Calculated properties

Q: What does HSE06 on r²SCAN geometries give for an O atom (bonded to 1 Ga and 2 Zn; 2.74 Å from the defect) at interstitial H (charge -1; as H on metal; nearest metals Ga at 1.6 Å, Zn at 2.4 Å, Ga at 3.3 Å, Zn at 3.4 Å and Zn at 3.5 Å) in low-density amorphous InGaZnO4 (4.75 g/cm³) (remark: such values missed their lab check; a learned potential made the glass; usually not the lowest form at this charge)?
A: The quadrupole coupling C_Q of ¹⁷O is 5.70 MHz.

Q: What does LAK on r²SCAN geometries give for an O atom (bonded to 1 In and 3 Zn; 3.11 Å from the defect) at interstitial H (charge -1; as H on metal; nearest metals Zn at 1.7 Å, In at 2.0 Å, In at 2.6 Å, Zn at 3.0 Å and Ga at 3.1 Å) in amorphous oxide with a metal composition of In:Ga:Zn = 1:2:1 (remark: such values missed their lab check; a learned potential made the glass; usually not the lowest form at this charge)?
A: The quadrupole coupling C_Q of ¹⁷O is -1.69 MHz.